Computed values

At the r2SCAN+D3(BJ) level, the point defect V(Sn)^0 (next to 3 S and 3 Se) in Sn3GeS4Se4 (P-3m1) (36 atoms per supercell) shows a mean outward shift of the defect site's first shell of neighbours of -0.215 Å and a largest shift of a host atom of 2.797 Å. According to DFT (PBE), a (11-20) slab of PbSiGe2 (P3m1) (10.6 Å slab) has a surface energy of 0.56 J/m². According to DFT (r2SCAN), the (001) surface of MnP-type NiSi (Pnma) (5.6 Å film) has a density of states within about 0.2 eV of the Fermi level of 0.587 states/eV per atom. According to DFT (r2SCAN), a (100) slab of NiCoHfSi2 (I-4m2) (3.7 Å slab) has a density of states within about 0.2 eV of the Fermi level of 0.543 states/eV per atom. According to DFT (PBE), the point defect Fe(Cr) in a sheet of GeCrTe3 (1 out of 6) has a lattice constant a of 6.878 Å, a height between the outermost atoms of 3.452 Å, a mean distance from the doped site to its 6 nearest neighbours of 2.671 Å and a change in area per atom of -0.642 %. At the DFT-LDA level, CaHfSi2 (Amm2) shows a lowest optical phonon at the zone centre (negative if imaginary) of 162.7 cm⁻¹. At the DFT-LDA level, a (101) slab of Co2B (I4/mcm) (4.8 Å slab) shows a net moment of 0.66 μB per atom. At the hybrid DFT (HSE06) level, a (110) slab of GaAgTe2 (I-42d) (11.1 Å slab) shows an electron affinity of 3.66 eV. At the DFT (PBE) level, the (110) surface of FeAl (Pm-3m) (4.1 Å film) shows a mean distance to the nearest neighbour of 2.562 Å, a distance between the film's outermost nuclei of 2.791 Å and a shortest distance between two atoms of 2.559 Å. According to HSE06@PBE, a (0001) slab of hexagonal Na3P (8.8 Å slab) (remark: doubtful: the k-mesh, or the interpolation on it, may be too coarse) has a theoretical band gap of 1.11 eV. At the DFT (PBEsol) level, MnSiSb2 (P3m1) shows a net moment of 0.88 μB per atom. According to hybrid DFT (HSE06), a (11-20) slab of ScGa2InN4 (P3m1) (8.4 Å slab) has a theoretical smallest direct gap of 2.430 eV. According to WC, a (0001) slab of Ir2Co (P-3m1) (12.7 Å slab) has a theoretical band gap of 0.00 eV. At the MACE-MPA-0 (machine-learned potential) level, SnGeBiSb3Te8 (Pm) shows a bulk modulus of 37 GPa. According to DFT (PBEsol), a neutral C vacancy (site 7 of 8) in HfSi7C8 (Pm) (32-atom cell, from the pure elements) has a defect formation energy of 1.68 eV. At the PBE+D3 level, the (11-20) surface of wurtzite GaSb (P63mc) (8.5 Å film) (remark: doubtful: it includes the strain energy of another functional's geometry) shows a surface energy of 0.54 J/m². According to PBE+D2, a slab cut parallel to the (11-20) plane of NiSe (thickness of about 10 Å, with substitution of the outermost Se by S) has a work function of 5.17 eV. At the DFT (PBEsol) level, InGaAlSb3 (Imm2) shows a theoretical band gap of 0.19 eV. According to PET-OMat-S (machine-learned potential), Ni2Fe3Mn (P4/mmm) has a bulk modulus of 142 GPa. At the SCAN level, HfSn2GeN4 (Cm) shows a theoretical widest gap near the Fermi level of 1.532 eV and a theoretical gap between filled and empty levels of 1.532 eV. According to DFT (PBEsol), the point defect V(Hf)^0 in Co7Hf4Ge6 (Im-3m) (34-site supercell, all Δμ = 0 relative to the elemental phases) has a defect formation energy of 3.31 eV. According to SevenNet-0 (machine-learned potential), a (100) slab of Al2Y3 (P42/mnm) (8.2 Å slab) has a surface energy of 0.89 J/m². According to PET-OMat-S (machine-learned potential), the (111) surface of Cu3Pt (Pm-3m) (10.6 Å film) has a surface energy of 1.47 J/m². At the DFT (PBEsol) level, Ba4Rb3CsI12 (Pm) shows a volume of 46.0 Å³ per atom.